First-principles data

According to r²SCAN with HSE06 band edges, an interstitial tantalum atom in zirconium dioxide [P42/nmc, tetragonal] (best-case growth conditions for incorporation, μ_Ta = 0 eV with the elemental standard state as zero) (remark: a lower state may be missing; not checked against measurements) has a defect formation energy ΔHD,q (q = +3, EF = EV) of -7.48 eV, a defect formation energy ΔHD,q (q = +2, EF = EV) of -3.87 eV and a defect formation energy ΔHD,q (q = +1, EF = EV) of -0.26 eV.